Si3GeO8 in C2 | PBEsol | calculated direct band gap 4.766 eV
zinc-blende aluminium phosphide, under +2.25% shear between [110] and [001] | PBEsol | average nearest-neighbor distance ⟨dNN⟩ 2.362 Å | minimum first-shell distance around P 2.362 Å | maximum first-shell P–neighbour separation r_max 2.381 Å
MoCrAl in I4mm | PBE | mean density of states in a window of roughly ±0.2 eV centred on EF 0.879 states/eV per atom | mean carrier speed at the Fermi energy 2.807 10⁵ m/s
InCuO in Cmme | PBE (remark: doubtful: it includes the strain energy of another functional's geometry) | enthalpy of formation -0.42 eV per atom
Pb3GeSe4, 2D sheet | PBEsol (remark: doubtful: it includes the strain energy of another functional's geometry) | enthalpy of formation -0.13 eV per atom
NiCu3Al3 in Cm, uniaxial strain ε = -0.75% along [010] | PET-OMat-S (machine-learned potential) | atomic volume 12.7 A^3/atom
TaMoS2Te2 in P-6m2 | PBE+D3(BJ) | atomic volume 21.0 A^3/atom
TiTaO4 in P-4m2, at 8 GPa | PBEsol | relative volume variation -3.775 %
HfZrN2 in P4/mmm | r2SCAN+rVV10 | atomic volume 11.7 A^3/atom
Pt2Au2CdGe in P-6m2, at 4.5 gigapascals | PW91 | mean density of states in a window of roughly ±0.2 eV centred on EF 0.389 states/eV per atom
SnGe7 in Cm, (001) in-plane biaxial strain of +2% | PBE | atomic volume 26.4 A^3/atom
arsenic selenide, 2D sheet | LDA | electron affinity χ 3.80 eV
CaLa2FeO6 in R-3, uniaxial strain ε = +0.5% along [0001] | PBEsol | mean ε_trans -0.137 %
lead iron tantalate in Fm-3m, uniaxial strain ε = +1% along [111] | r2SCAN (remark: not the ground state) | atomic volume 12.9 A^3/atom
cubic sodium tantalum oxide, (001) in-plane biaxial strain of +1% | LDA (remark: doubtful) | mh* (harmonic average over directions) 1.604 m_e
ScAlN2 in P3m1, +1.5% uniaxial strain along [0001] | PBEsol | atomic volume 12.3 A^3/atom
C2Si in Imm2 | HSE06@PBE | calculated direct band gap 2.809 eV
cobalt aluminide in Cm, (010) in-plane biaxial strain of -1% | SevenNet-0 (machine-learned potential) (remark: doubtful: it relaxed to a cell whose proportions differ from the given one's by over 8%) | atomic volume 12.1 A^3/atom
MgSnGe2N4 in Cm | HSE06@PBE | calculated E_gap 1.58 eV
Nb3VC3Si in P3m1 | PBE | enthalpy of formation -0.57 eV per atom
Mo4SSe7 in P3m1, (0001) in-plane biaxial strain of +1.6% | LDA | calculated E_gap 0.40 eV
VSeTe, 2D sheet, uniaxial ε = +2% along the shortest lattice translation | PBE (remark: doubtful: the gap is so narrow that the bands may be inverted) | mh* (harmonic average over directions) 0.923 m_e
Sc3AlN4 in Cmmm, (001) in-plane biaxial strain of +1.6% | PBEsol | maximum first-shell Sc–neighbour separation r_max 2.264 Å | perpendicular strain ε⊥ along the (001) normal -0.717 %
silicon diselenide in Ibam, (100) in-plane biaxial strain of +1.5% | GW (G0W0 from PBE) | calculated direct band gap 3.254 eV
Pb2HfRuO6 in I4mm, on the lattice of Pb2HfZrO6 | PBEsol | mean density of states in a window of roughly ±0.2 eV centred on EF 0.326 states/eV per atom | spin polarization near the Fermi level -96.59 % | largest single-site spin moment (m_max) 1.353 μ_B
TiMoN2 in P4/mmm | LAK | calculated E_gap 0.00 eV
BaAl4 in I4/mmm, +4.5% biaxial strain in the (001) plane | PBE | atomic volume 25.0 A^3/atom
α-PbO2-type germania | r2SCAN+rVV10 | mh* (harmonic average over directions) 0.922 m_e
LaScTa2O8 in C2 | MACE-MPA-0+D3(BJ) (machine-learned potential) (remark: without LO-TO splitting) | highest phonon wavenumber at q = 0 (without LO–TO splitting) 782 cm-1
sellaite (magnesium fluoride), biaxially strained by +3% in the (001) plane, cell otherwise fixed | LDA | energy relative to the unstrained structure 12.32 meV/atom | mean in-plane stress (negative in compression) 6.553 GPa
AuAg in P4/mmm | CHGNet 0.3.0 (machine-learned potential) | min. optical phonon freq. at Γ (imag. as negative) 68.01 cm-1
InNaO in P4/mmm, biaxially strained by +1% in the (001) plane, cell otherwise fixed | PET-OMat-S (machine-learned potential) | energy relative to the unstrained structure 0.994 meV/atom | mean in-plane stress (negative in compression) 0.869 GPa